Formula	Symmetry	System	Functional	Remark	Result
Sn5Ge3Si4	Pm	-	MS0	-	density of states within about 0.4 eV of the Fermi level 0.069 states/eV per atom
Sr2RhPtN	P4/mmm	-	PBEsol	-	density of states within about 0.4 eV of the Fermi level 0.411 states/eV per atom; shear modulus (Hill average) 38.99 GPa; Young's modulus (Hill average) 101.2 GPa; elastic constant C11 126.3 GPa; elastic constant C12 31.37 GPa; elastic constant C13 40.53 GPa
Cu3AlTe4	I-42m	neutral Cu vacancy (site 1 of 2), 32-atom cell	HSE06	-	density of states within about 0.4 eV of the Fermi level 0.527 states/eV per atom
Zr8C3N5	Cm	neutral N vacancy defect (VN) (site 4 of 5), 48-atom supercell	HSE06	doubtful	density of states within about 0.4 eV of the Fermi level 0.216 states/eV per atom
FePt4Ni3	I4/mmm	-	WC	-	density of states within about 0.4 eV of the Fermi level 1.156 states/eV per atom; spin polarisation near the Fermi level -38.11 %; largest spin moment on one atom 3.199 μB
InAlTe3	R3m	-	BEEF-vdW	doubtful: the result may have an error that comes from the set-up or the analysis	density of states within about 0.4 eV of the Fermi level 0.350 states/eV per atom
double perovskite Ba2CoWO6	-	Cr incorporated on the Co sublattice (CrCo), substituted fraction x = 1/4	PBEsol	-	density of states within about 0.4 eV of the Fermi level 0.233 states/eV per atom; spin polarisation near the Fermi level -92.72 %; net spin moment of the cell 11 μB; largest spin moment on one atom 2.536 μB
Nb2Ru2Au	P4/mbm	Cu substituting for Au, 1 in 6	mBEEF	-	density of states within about 0.4 eV of the Fermi level 0.605 states/eV per atom